formula & symmetry & case & method & density of electronic states g(E) within roughly 0.2 eV on either side of the Fermi level [states/eV per atom] \\
\hline
ZnSc$_2$Mg & #225 & (110) surface plane, 4.8 Å film & r2SCAN & 1.027 \\